Simulation summary

WVTe4 in No. 187 by rVV10 => total magnetic moment per atom 0.16 μB/atom